First-principles data

## tetragonal MgCuAs (space group #129), point defect Va(Mg)
r2SCAN with HSE06 band edges results
acceptor ionization energy (0/−1): 0.01 eV
(0/−1) thermodynamic transition level below the conduction band edge: 0.22 eV
(−1/−2) thermodynamic transition level above the valence band edge: 0.02 eV
(−1/−2) thermodynamic transition level below the conduction band edge: 0.21 eV

## (001)-oriented triclinic Ba3Nb2O2(PO4)4 surface (space group #2), top layer O, then BaO, from the bulk band edges
HSE results
ionization potential: 7.40 eV

## orthorhombic Ga3Al2P3S3 (space group #25), point defect Va(P), 1c lattice site at (0.5, 0, 0.74) in reduced coordinates
r2SCAN with HSE06 band edges results
remark: further charges may be stable
300 K emission peak width (FWHM) for capture of a CBM electron by the 0 charge state: 0.41 eV

## monoclinic aluminium selenide (space group #9), point defect Dy(Al), 4a site (0.03, 0.25, 0.5), most favorable growth conditions for the defect
r2SCAN+rVV10 with HSE06 band edges results
E_f(q = -4, EF = E_VBM): 13.97 eV

## antifluorite potassium telluride, point defect Va(Te)
r2SCAN+rVV10 with HSE06 band edges results
remark: further charges may be stable
(+2/+1) thermodynamic transition level above the valence band edge: 0.89 eV
(+2/+1) thermodynamic transition level below the conduction band edge: 2.11 eV
(+1/0) thermodynamic transition level above the valence band edge: 2.15 eV
donor ionization energy (+1/0): 0.84 eV

## monoclinic hafnia (space group #14), Va(Hf)–Li(i) center
HSE results
remark: the host may rearrange around v_Hf–Li_i(+2); a lower state of v_Hf–Li_i(+2) may be missing; v_Hf(+1) can rearrange into a lower defect; the host may rearrange around v_Hf(+1); a lower state of v_Hf(+1) may be missing
association energy (positive means attraction) for Va(Hf)⁺¹ + Li(i)⁺¹ -> (Va(Hf)–Li(i))⁺²: 1.59 eV

## rhombohedral Sr2Ti7O16 (space group #148), neutral point defect Va(Sr), strontium-rich environment
r²SCAN results
total moment difference (final − initial): 0.0 μB

## kesterite-type CZTSe, point defect Sn(Zn)
r2SCAN with HSE06 band edges results
remark: further charges may be stable
(+2/+1) thermodynamic transition level above the valence band edge: 0.52 eV
(+2/+1) thermodynamic transition level below the conduction band edge: 0.26 eV

## (20-1)-oriented monoclinic La4B4Br5 surface (space group #12), top layer Br, then Br, La and La and, on the other side, top layer Br, then Br, Br, La and La
r2SCAN+rVV10 results
mean E_surf: 0.34 J/m^2
average of the principal surface stresses (mean of both faces, tension positive): 0.1 N/m

## double perovskite La2MgGeO6, point defect Va(Ge)
HSE results
(−2/−4) thermodynamic transition level above the valence band edge: 1.81 eV
(−2/−4) thermodynamic transition level below the conduction band edge: 4.19 eV

## monoclinic Cd2(SO4)(OH)2 (space group #15), vanadium on the Cd site
r2SCAN with HSE06 band edges results
number of unpaired spins in charge state +2: 1
number of unpaired spins in charge state +1: 2
number of unpaired spins in charge state 0: 3

## cubic yttria, Ca(Y)–N(O) center
HSE results
remark: the host may rearrange around Ca_Y–N_O(+5); Ca_Y–N_O(+5) may not be converged; the host may rearrange around Ca_Y(+1)
association energy (positive means attraction) for Ca(Y)⁺¹ + N(O)⁺⁴ -> (Ca(Y)–N(O))⁺⁵: 1.27 eV